Calculated properties

Compound; Space group; Method; Result
Zn3Fe3(AsO4)4; P21/c, No. 14; r2SCAN+U shifted to the HSE06 gap; "n∞ 1.84; electronic part of the relative permittivity (εel) 3.39; RI at 589 nm 1.88; long-wavelength birefringence 0.033; refractive-index anisotropy at 589 nm 0.036; energy at which direct absorption first reaches 1 per micrometre 3.90 eV"
TlCuTc2O8; C2/m, No. 12; r2SCAN shifted to the HSE06 gap; "refractive index (589 nm, 24° from c) 2.84; index of refraction at 589 nm along a principal axis tilted 16° from a 3.51; nb(589 nm) 3.82"